CF4 on Ir(111) with one fcc-hollow O per four surface Ir atoms in a (2×2) arrangement, undissociated, 0.98 molecules/nm² by r2SCAN+rVV10 -> d_min(F_ads···Ir_surf), nonbonded 3.02 Å, largest adsorption-induced change in C-F bond length 0.010 Å